* ordered In0.75Ga0.25Te (No. 47): r2SCAN meta-GGA formation energy per atom -0.3 eV atom⁻¹
* W5Ge (tungsten germanide) (No. 65): r2SCAN meta-GGA mass density 17.54 g/cm^3, mean nearest-neighbor separation 2.722 Å, cell parameter a 4.389 Å, b lattice parameter 13.29 Å, c 3.219 Å, d_avg (W site to first-shell neighbours) 2.889 Å
* intermetallic TiWAl10 (No. 149): PBEsol+DMFT highest long-lived on-site d-electron moment in the paramagnetic (PM) phase 0.407 Bohr magnetons, largest instantaneous d-shell magnetic moment 1.694 Bohr magnetons, mass enhancement m*/m 1.173
* Ti4SnSiC2 (No. 187), -0.5% uniaxial strain along [11-20]: r2SCAN meta-GGA average volume per atom 14 A^3/atom
* CrBr2 (chromium bromide) (No. 36): rVV10 (remark: not the ground state) compression modulus 21 GPa
* MgCuO2 (magnesium copper oxide) (No. 107): DFT-LDA mean density of states in a window of roughly ±0.2 eV centred on E_F 0.184 states/eV per atom, Fermi velocity averaged over the Fermi surface 6.393 10⁵ m/s, c11 282.3 GPa, c12 88.64 GPa, c13 17.91 GPa, c33 37.51 GPa
* ordered Hf0.5Ti2.5Ge2 (No. 83): RPA@r2SCAN formation energy per atom -0.7 eV atom⁻¹
* Ba3FeTa2O9 (barium iron tantalum oxide) (No. 164), -3% biaxial strain in the (0001) plane: r2SCAN meta-GGA cell parameter a 5.601 Å, c 7.259 Å, mass density 8.198 g/cm^3, mean nearest-neighbor separation 2.138 Å, minimum first-shell coordination distance d_min of Ta 1.929 Å, distance from Ta to its farthest first-shell neighbor 2.052 Å